Calculated properties

Compound & Symmetry & System & Theory & Remark & Result \\
\hline
Sn4CoMn & I422 & - & DFT (PBEsol) & - & V/N 18.3 Å³/atom \\
Al4Ga3P7 & Imm2 & tin dopant on an aluminum site (site 1 of 2), 1/8 substitution & r²SCAN+SOC & - & theoretical max. energy gap near EF 1.542 eV; theoretical energy of the lowest unoccupied state relative to the highest occupied state 0.000 eV \\
AlZnAg2Y4(10-10) & R-3m & film thickness 5.8 Å & r2SCAN meta-GGA & - & average nearest-neighbor distance ⟨dNN⟩ 2.946 Å; film thickness measured between the outermost atomic centers 4.412 Å; minimum nearest-neighbour distance 2.860 Å \\
CePd2Si2 & I4/mmm & (100) surface, 4.1 Å film & HSE06 hybrid DFT & - & electronic DOS in a window of about ±0.2 eV centered on the Fermi energy 0.559 states/eV per atom; spin polarization around the Fermi energy -13.10 %; maximum local spin moment 0.994 μB \\
Mo2Ta3 & R-3m & - & BEEF-vdW & - & electronic DOS in a window of about ±0.4 eV centered on the Fermi energy 0.773 states/eV per atom \\
ordered Mg0.2Hg0.8Se0.2Te0.8 & Imm2 & - & r2SCAN meta-GGA & - & V/N 33.7 Å³/atom \\
Bi4Ni & P4/nbm & - & DFT (PBEsol) & - & V/N 26.4 Å³/atom \\
Mn2TaS6 & C2/m & 2D slab, 2-layer stack & HSE06 hybrid DFT & doubtful: the k-mesh, or the interpolation on it, may be too coarse & net spin moment 0.75 μB per atom \\
MgCd3STe3 & P3m1 & (11-20) surface, 4.5 Å film & DFT (PBEsol) & - & theoretical VBM–CBM gap 2.47 eV \\
Ni2CuSb & Fm-3m & - & r²SCAN+rVV10 & - & theoretical VBM–CBM gap 0.00 eV \\
Y2Sc5N7 & C2/m & - & PET-MAD-S 1.6 (machine-learned potential) & - & formation energy from the elements -2.10 eV/atom \\
Co2CaP2(100) & I4/mmm & film thickness 5.7 Å & DFT (PBEsol) & - & electronic DOS in a window of about ±0.2 eV centered on the Fermi energy 0.508 states/eV per atom; maximum local spin moment 0.000 μB \\
AlYGeO5 & Pbam & zinc dopant on an aluminum site, 1/4 substitution & DFT (PBEsol) & - & net spin magnetization integrated over the cell 1 μB; maximum local spin moment 0.219 μB \\
ordered LaP0.2Sb0.8 & I4/mmm & - & DFT (PBEsol) & - & theoretical VBM–CBM gap 0.00 eV \\
W3Ta & P4/mmm & molybdenum dopant on a tungsten site (next to 8 W), 1/24 substitution & HSEsol & - & electronic DOS in a window of about ±0.4 eV centered on the Fermi energy 0.331 states/eV per atom \\
hexagonal CoMnGe & P6_3/mmc & vanadium dopant on a manganese site, 1/12 substitution & DFT (PBEsol) & doubtful & electronic DOS in a window of about ±0.4 eV centered on the Fermi energy 0.817 states/eV per atom; spin polarization around the Fermi energy -11.85 %; net spin magnetization integrated over the cell 30.95 μB; maximum local spin moment 2.646 μB \\
ordered Mg2Si0.25Sn0.75 & Pm-3m & indium dopant on a tin site, 1/6 substitution & HSE06 hybrid DFT & doubtful: it includes the strain energy of another functional's geometry & ΔE_sub 0.81 eV \\
TiSi & - & (010) film, about 8 Å thick, with Ta for the outermost Ti & r²SCAN+rVV10 & - & work function φ 3.94 eV \\
ZnCd2SSe2 & P3m1 & - & HSE06 hybrid DFT & - & theoretical VBM–CBM gap 1.73 eV \\
Sr4Sb2N & I4/mmm & (100) surface, 12.6 Å film & PET-OMat-S (machine-learned potential) & - & specific surface energy 0.57 J m⁻² \\
ordered Ga0.5Al0.5P0.75As0.25 & Cmm2 & - & HSE06 hybrid DFT & - & arithmetic mean of the Voigt and Reuss shear moduli 52.15 GPa; Young's modulus (Voigt–Reuss–Hill average) 129.7 GPa; Poisson's ratio from the Hill-averaged bulk and shear moduli 0.243; theoretical Vickers hardness (Hv, empirical model) 7.875 GPa; speed of sound (longitudinal, polycrystalline) 6.559 km/s; polycrystalline shear wave velocity 3.820 km/s \\
CuTi5 & Cmmm & - & SevenNet-0 (machine-learned potential) & - & arithmetic mean of the Voigt and Reuss shear moduli 9.65 GPa; Young's modulus (Voigt–Reuss–Hill average) 28.10 GPa; Poisson's ratio from the Hill-averaged bulk and shear moduli 0.455; speed of sound (longitudinal, polycrystalline) 4.780 km/s; polycrystalline shear wave velocity 1.370 km/s; Debye temperature from elastic constants 183.4 K \\
SnSTe & I4_1md & selenium dopant on a tellurium site, 1/8 substitution & PBEsol+D3(BJ) & - & electronic DOS in a window of about ±0.4 eV centered on the Fermi energy 0.344 states/eV per atom \\
Rh2Ir3(110) & I4/mmm & film thickness 3.8 Å & PET-OMAD-S (machine-learned potential) & - & specific surface energy 2.84 J m⁻² \\